Simulation summary

* Pt3Pd4Ge4 (P3m1), on the lattice of Pt3Ni4Ge4: GGA-PBEsol calculated band gap 0.0 eV
* In6GaP6Sb (R3m, #160): r²SCAN E_f -0.3 eV atom⁻¹
* Na2InAlSe4 (I-4, #82): PET-OMat-S (machine-learned potential) G_VRH 9.60 GPa, VRH Young's modulus 25.79 GPa, stiffness matrix element C11 49.51 GPa, stiffness matrix element C12 22.25 GPa, stiffness matrix element C13 24.43 GPa, stiffness matrix element C33 25.10 GPa
* Zr3TiTa6Si8 (P1): r²SCAN density of states within about 0.4 eV of the Fermi energy 0.347 states/eV per atom
* HfIrNi (Cmcm, #63): r²SCAN theoretical density 15.24 g/cm3, mean distance to the closest neighbouring atom 2.593 angstrom, a-axis lattice constant 4.179 angstrom, lattice constant b 8.967 angstrom, c-axis lattice parameter 4.993 angstrom, ⟨d⟩ from the Ni site to its 12 NNs 2.782 angstrom
* IAtCl2 (P-1, #2), P = 1 GPa: rVV10 mean atomic volume 33 A^3/atom
* SeBr3 (Cm, #8): TASK (remark: doubtful) reciprocal of the direction-averaged inverse hole effective mass 3.270 m₀
* ZrB12 (Fm-3m, #225), (001)-plane biaxial strain: +2%, cell clamped out of plane: LDA density of states within about 0.4 eV of the Fermi energy 0.105 states/eV per atom
* CrSn2 (P6222, #180), (0001) plane strained biaxially by +1.5%: r²SCAN total magnetic moment per atom 1.3 μB per atom
* La3Ni4Ga2 (C2/m, #12), (100) plane strained biaxially by -0.8%: MACE-MPA-0 (machine-learned potential) E_strained − E_unstrained 0.729 meV per atom, average in-plane stress (σ_xx + σ_yy)/2 (tensile > 0) -0.724 GPa
* Sr4BaO5 (I4/m): rigid-ion Morse (force field) lowest Γ-point phonon frequency excluding acoustic modes (imaginary reported as negative) 97.77 1/cm
* Sc2Al3SiGe (P-1, #2), ordering with P-1 symmetry, 100% of pairs unlike: HSE06 (remark: doubtful: it includes the strain energy of another functional's geometry) E_f -0.5 eV atom⁻¹
* TaWMo2S8 (P3m1): LDA (remark: doubtful: it includes the strain energy of another functional's geometry) E_f -1.1 eV atom⁻¹
* Gd3In3Si (Imm2, #44): GGA-PBEsol spin polarisation near the Fermi level -14.01 %, largest local magnetic moment (spin contribution) 6.961 μB
* VAg8 (I4/mmm), no spin: r²SCAN (remark: doubtful: it includes the strain energy of another functional's geometry) relative energy vs. FM start 1192 meV per V atom
* Mg2Cd2ZnTe5 (Imm2, #44): GGA-PBEsol lowest Γ-point phonon frequency excluding acoustic modes (imaginary reported as negative) 27.91 1/cm, strong-absorption onset (α = 10 μm⁻¹) 2.422 eV, optical reflectance for 589 nm light 27.89 %, n at 589 nm 3.209, 589 nm extinction coefficient 0.289, n at 193 nm 1.249
* SrMoO3 (I4/mcm): GGA-PBEsol mean atomic volume 12 A^3/atom
* Hf2Pd3Ag (P4mm, #99): r²SCAN mean atomic volume 17 A^3/atom
* Hf4Pd4TlInSb2 (I-4, #82): r²SCAN E_f -0.7 eV atom⁻¹
* Ba3SiS4O (R3m, #160), P = 1 GPa: HSE06 mean atomic volume 27 A^3/atom
* GaAl2P2As (P3m1): HSE06 E_f -0.6 eV atom⁻¹
* LaRhPtSi2 (P4/nmm): SevenNet-l3i5 (machine-learned potential) bulk modulus K 140 GPa
* CoRhAl6 (R3m): SevenNet-0 (machine-learned potential) mean atomic volume 15 A^3/atom
* wurtzstannite Cu2ZnGeS4: GGA-PBEsol average electron effective mass 0.13 m₀